Calculated properties

C6H8N12Zn [P-1] | HSE06 | calculated energy band gap: 4.52 eV
C12H28Cl2CuN4O2 [P-1] | HSE06 | calculated energy band gap: 3.13 eV
MnAu3 [I4/mmm] | r²SCAN | Mn 3d PDOS per atom integrated over occupied states: 5.4 | mean energy of the filled manganese 3d states measured from the Fermi level: -3.68 eV | Au 5d PDOS per atom integrated over occupied states: 9.7 | mean energy of the filled gold 5d states measured from the Fermi level: -4.82 eV
BaFeAsO [P4/nmm] | r²SCAN | volume dependence of the magnetic moment, ∂ln m/∂ln V: 0.17 | bulk modulus B: 25.1 GPa